We ran r2SCAN with spin–orbit coupling on p-type transport in cubic Mg(NO3)2 (Pa-3, No. 205) (remark: The holes are so heavy that they may hop rather than move in bands, which the calculation assumes) and found that its maximum power factor divided by relaxation time at room temperature is 4.1 ×10¹⁰ W/(m K² s), its maximum power factor divided by relaxation time at 600 K is 5.7 ×10¹⁰ W/(m K² s) and its maximum power factor divided by relaxation time at 900 K is 6.4 ×10¹⁰ W/(m K² s).